α-cristobalite SiO2(101) with a single-silanol density of 4.9 nm⁻², band of the B-O stretch of O bonded to B and Si (one mode per cell) at the reacting site after the step O-H* + BCl3 → O-BCl2* + HCl, 1.6 nm² cell
functional: r²SCAN+rVV10
remark: such values missed their lab check in r2SCAN+rVV10; the product may have lower forms
harmonic wavenumber: 1370 cm-1
harmonic wavenumber with D in place of H: 1370 cm-1